ordered Rb0.5K0.5VF4 (space group #59) by PBE+U -> magnetic moment 0.00 μB/atom
CeNi4Cd (space group #216), uniaxial strain ∥ [001]: -1.5% by GGA-PBE -> density 9.127 g/cc, average nearest-neighbor distance 2.618 angstrom, shortest Cd–neighbor distance in the first coordination shell 2.903 angstrom, longest Cd–neighbour distance in the first coordination sphere 3.065 angstrom, mean ε_trans 0.562 %
ordered Bi2Se1.5Te1.5 (space group #6) by r²SCAN -> calculated lowest direct bandgap 1.016 eV
Ti3VO8 (space group #115) by GGA-PBE -> ΔE_f -2.87 eV atom⁻¹
SnHfSiO6 (space group #3) by r²SCAN -> calculated bandgap 3.94 eV
WSeTe (space group #160) by r2SCAN+rVV10 (remark: doubtful: it includes the strain energy of another functional's geometry) -> ΔE_f -0.29 eV atom⁻¹
ordered SrHf0.5Ti0.5O3 (space group #38), ε_biax = +1% in the (001) plane by GGA-PBEsol -> longest Ti–neighbour distance in the first coordination sphere 1.935 angstrom, (001) out-of-plane strain -0.758 %
Pd2CoNiGe2 (space group #187) by GGA-PBEsol -> mean atomic volume 12.9 Å3/atom
ordered In0.75Al0.25P (space group #8), uniaxial strain ∥ [001]: -1.6% by vdW-DF-cx -> E(ε) − E(0) 1.768 meV/atom, uniaxial stress (+ tensile, − compressive) -1.422 GPa
CsMn2P2 (space group #139) by GGA-PBEsol (remark: doubtful: the run may have ended in a false, metastable or unconverged electronic or spin state) -> lowest Γ-point phonon frequency excluding acoustic modes (imaginary reported as negative) 71.30 cm-1
PbSrZr2O6 (space group #123) by HSE06@PBE -> calculated bandgap 4.45 eV
Pb2MgSSe2 (space group #71), ε_biax = +3% in the (010) plane by MACE-MPA-0 (machine-learned potential) -> mean atomic volume 27.7 Å3/atom